First-principles data

Compound & Case & Functional & Remark & Result \\
\hline
underdense amorphous InGaZnO$_4$ of density 5.24 g/cm³ & O atom (neighbours Ga at 1.82 Å (which has 4 O), Ga at 1.91 Å (4 O), Ga at 1.92 Å (4 O); 1.84 Å from the defect) at an O vacancy (charge +2; the missing O was bonded to 1 In and 2 Ga; nearest metals Ga at 1.9 Å, Ga at 2.2 Å, In at 2.7 Å, Ga at 3.2 Å and Zn at 3.5 Å) & DFT (r2SCAN) & such values missed their lab check; a learned potential made the glass & ¹⁷O quadrupolar coupling constant C_Q 6.30 MHz; EFG asymmetry parameter η 0.13 \\
a 2-atom Ru cluster on bare α-MoO3(010) & lowest form found, unreacted with the surface & HSE06+D3(BJ)//r²SCAN+rVV10 & the same calculation in r2SCAN+rVV10 missed its lab check; the program warned about an electronic state & −E$_{form}$ per atom of the adsorbed cluster, relative to isolated adatoms (positive = stable) 0.37 eV; adatom detachment energy (one atom, final state an isolated adatom) 0.75 eV; average energy per atom needed to remove all atoms of the cluster from the surface to vacuum as free atoms 3.59 eV \\
amorphous In-Zn-O with In:Zn = 1:1 & O atom (neighbours In at 2.03 Å (which has 5 O), In at 2.07 Å (6 O), In at 2.14 Å (6 O); 3.11 Å from the defect) at an O vacancy holding one H (charge +1; as H on metal; the missing O was bonded to 3 In and 1 Zn; nearest metals In at 2.0 Å, In at 2.3 Å, In at 2.5 Å, Zn at 2.6 Å and Zn at 2.6 Å) & LAK ΔSCF on r²SCAN geometries & not checked against measurements; a learned potential made the glass; without the cell's charged background, about 0.2 eV higher per unit of positive charge & XPS chemical shift ΔE$_b$ of the O 1s level relative to its mean in the defect-free film -0.29 eV \\
zircon-type hafnium silicate & $\mathrm{V_{O}}$-$\mathrm{F_{O}}$ associate, in the q = +1 charge state & DFT (r2SCAN) & - & average net Bader charge of 2 hafnium atoms at a distance of 3.1 Å from the defect centre 2.67 e; QTAIM charge of a single Hf atom 3.2 Å away from the defect centre 2.75 e; QTAIM charge of a single O atom 3.2 Å away from the defect centre -1.48 e; QTAIM charge of a single Hf atom 3.3 Å away from the defect centre 2.74 e; QTAIM charge of a single O atom 3.3 Å away from the defect centre -1.48 e; QTAIM charge of a single O atom 3.6 Å away from the defect centre -1.49 e \\